zirconium impurity at the CSL Σ9 (221)[1-10] symmetric tilt boundary in fcc copper (areal solute density 1/0.77 nm⁻²) was studied in DFT (r2SCAN) (remark: this method missed its lab check), where its segregation energy from a substitutional site in bulk Cu (negative if bound) (most stable site) equals -0.75 eV.